Calculated properties

Compound & Case & Functional & Remark & Result \\
\hline
pristine Mo(110) & reaction [C8H17S]* + Mo(CO)6 → [C8H17S]Mo(CO)5* + CO at a full inhibitor layer of 1-octanethiol (bound by OctSH → C8H17S* + ½ H2; 5.9 per nm²), simulation cell cross-section 1.54 nm² & rev-vdW-DF2//r²SCAN+rVV10 & not checked against measurements; other bonds change too & reaction energy (from the separated reactants to the separated products) 2.74 eV \\
methylated amorphous SiO2 (a model of SiOCH), with 2.8 Si-CH3 and 1.4 OH per nm², carrying the product of C-H* + RuO4 → C-(RuO4·H)* & reaction RuO2(OH)(μ-O)* + H2 → RuHO2(μ-O)* + H2O, simulation cell cross-section 1.45 nm² & HSE06-D3(BJ)//r²SCAN+rVV10 & not checked against measurements; one patch of a glass that a learned potential made; the gaseous product is hardly bound there; the slab may have a lower form & reaction energy (from the separated reactants to the adsorbed products) 0.15 eV \\
H-transfer step from adsorbed CH$_{3}$CH$_{2}$CH to the Ru(0001) surface, CH$_{3}$CH$_{2}$CH* → CH$_{3}$CH$_{2}$C* + H* & - & RPBE//rev-vdW-DF2 & not checked against measurements & reaction energy (each species adsorbed separately) -0.66 eV \\
H-transfer step from adsorbed COOH to the Ir(211) surface, COOH* → CO$_{2}$* + H* & - & RPBE//rev-vdW-DF2 & not checked against measurements & reaction energy (each species adsorbed separately) -0.02 eV \\
hydrogen-terminated silicon (110) with one Si-H bond per top-layer atom & etch step (*Si)SiCl3 → *SiCl + SiCl2(g) (SiCl2 leaving; once the site has reacted with 2 HCl), supercell cross-section 1.25 nm² & RPBE//r²SCAN+rVV10 & r2SCAN+rVV10 missed its lab check on desorption; may include the relief of strain in an etched pit & reaction energy (to the separated products) -1.53 eV \\
pristine W(110) & reaction SiMe3(NHSiMe3) → C6H18NSi2* + H* (by C-H scission; SiMe3(NHSiMe3) = hexamethyldisilazane), simulation cell cross-section 1.13 nm² & optB88-vdW//r²SCAN+rVV10 & not checked against measurements & reaction energy (from the separated reactants to the adsorbed products) -1.96 eV \\
NH$_{2}$/NH-terminated amorphous Si$_{3}$N$_{4}$ (4.3 NH$_{2}$/nm², 4.3 NH/nm²) & reaction Mo(C6H6)2 → Mo(C6H6)* + C6H6 at a full inhibitor layer of acetic acid (bound by AcOH + NH2* → C2H3O2* + NH3; 4.3 per nm²), less one molecule per cell,, simulation cell cross-section 1.16 nm² & ωB97M-V//r²SCAN+rVV10 & not checked against measurements; a structure isn't fully relaxed; its edge-sharing tetrahedra may be unusually reactive; one patch of a glass that a learned potential made; the slab has a lower form & reaction energy (from the separated reactants to the adsorbed products) 0.62 eV; reaction energy (from the separated reactants to the separated products) 1.19 eV \\
the reaction NH3* + O* → NH2* + OH* on Rh(211) & - & r²SCAN+rVV10//rev-vdW-DF2 & not checked against measurements; the slab's lower magnetic state isn't used & reaction energy (each species adsorbed separately) -0.56 eV \\
elementary step SiHF$_{2}$* → SiF$_{2}$* + H* over the silicon-terminated (021) facet of C49-phase TiSi$_{2}$ (axis convention a < c < b) & - & optB88-vdW//rev-vdW-DF2 & not checked against measurements & reaction energy (each species adsorbed separately) -0.18 eV \\
surface reaction OSiO* → SiO* + O* on the Ni-terminated δ-Ni$_{2}$Si(100) surface (axes b < a < c) & - & rev-vdW-DF2 & not checked against measurements & reaction energy (each species adsorbed separately) 0.37 eV \\